* 4H-silicon carbide [#186], beryllium on the silicon site paired with magnesium on the silicon site (BeSi–MgSi), 4H polytype, charge -2, on the Si site with 4 C at 1.88 to 1.89 Å: r2SCAN (remark: the ground state's spin is unsure) net Bader charge of one carbon atom located 1.4 Å from the centre of the defect -2.29 e, C Bader charge averaged over 2 atoms located 2.4 Å from the center of the defect -2.75 e, C Bader charge averaged over 2 atoms located 2.5 Å from the center of the defect -2.74 e, Si Bader charge averaged over 2 atoms located 2.6 Å from the center of the defect 2.74 e, net Bader charge of one silicon atom located 2.7 Å from the centre of the defect 2.71 e, net Bader charge of one carbon atom located 3.3 Å from the centre of the defect -2.37 e
* monoclinic HfO2 (-111) surface after fluorination (18.3 × 10¹⁴ F atoms/cm²), C atom (bonded to 3 H and C) of intact adsorbed EtCOOH, coverage 0.76 per nm²: r2SCAN on r2SCAN+rVV10 geometries (remark: the surface is metastable, as it has a lower form; a bond of the surface opens) ground-state q_Bader(C) 0.04 e, final-state Bader charge of C, including the core-hole charge -1.08 e, Bader electrons gained by the adsorbate upon core-hole creation (overestimates the charge transfer) 0.07
* hydroxylated wurtzite ZnO(0001) (5.6 bridging OH/nm²), C atom (bonded to 3 H and C) of intact adsorbed EtSH, coverage 0.92 per nm²: r2SCAN on r2SCAN+rVV10 geometries (remark: the slab has an unscreened polarization field; at best metastable, as a reacted form is lower; a bond of the surface opens) ground-state q_Bader(C) 0.04 e, final-state Bader charge of C, including the core-hole charge -1.12 e, Bader electrons gained by the adsorbate upon core-hole creation (overestimates the charge transfer) 0.14
* (2×1)-reconstructed Si(100) surface with one Si–OH and one Si–H per dimer, all Si–OH on the same side of the row, C atom (in a molecule with no bond to the surface; bonded to 3 H and N; one of 2 alike) of intact adsorbed HNMe2, coverage 0.85 per nm²: r2SCAN on r2SCAN+rVV10 geometries (remark: the surface is metastable, as it has a lower form) ground-state q_Bader(C) 0.35 e, final-state Bader charge of C, including the core-hole charge -0.77 e, Bader electrons gained by the adsorbate upon core-hole creation (overestimates the charge transfer) 0.09, highest minus lowest initial-state C 1s core-level shift (CLS) among like atoms 0.16 eV
* α-cristobalite SiO2(101) with 4.9 single silanols per nm², C atom (in a molecule with no bond to the surface; bonded to N and 3 C) of intact adsorbed tBuNH2, coverage 0.61 per nm²: r2SCAN on r2SCAN+rVV10 geometries ground-state q_Bader(C) 0.39 e, final-state Bader charge of C, including the core-hole charge -0.73 e, Bader electrons gained by the adsorbate upon core-hole creation (overestimates the charge transfer) 0.07
* adsorbate-free Cu (111) facet, C atom (in a molecule with no bond to the surface; bonded to H, N and C; one of 2 alike) of intact adsorbed pyrrole, coverage 1.14 per nm²: r2SCAN on r2SCAN+rVV10 geometries (remark: a charge-transfer final state, so the main line may lie higher) final-state Bader charge of C, including the core-hole charge -0.80 e, Bader electrons gained by the adsorbate upon core-hole creation (overestimates the charge transfer) 0.55
* (0001) surface of ruthenium with every fcc hollow occupied by one hydrogen atom, C atom (in C12H33HfN4, which has no bond to the surface; bonded to 3 H and N; C-N 1.46 Å) of reacted Hf(NEtMe)4 (turned into C12H33HfN4 (with H from the slab, with no bond to the surface)), coverage 0.63 per nm²: r2SCAN on r2SCAN+rVV10 geometries (remark: other products may be lower; the hole is probably overscreened in this small cell) final-state Bader charge of C, including the core-hole charge -0.76 e, Bader electrons gained by the adsorbate upon core-hole creation (overestimates the charge transfer) 0.26
* α-Al2O3 [R-3c], C on O's site next to Ga on Al's site, charge +2, atom: C with 2 O at 1.52 to 1.56 Å, 1 Ga at 1.98 Å and 2 Al at 2.05 to 2.13 Å, part of the defect: r2SCAN C Bader charge q (ground state) -0.31 e